First-principles data

Crystal	System	Method	Remark	Segregation energy from a substitutional site in bulk Ru (negative if bound) (most stable site) [eV]
Al at the Σ7 (0001) twist grain boundary in hcp Ru	one solute atom per 1.33 nm²	DFT-PBEsol	the same calculation in r2SCAN missed its lab check	-0.58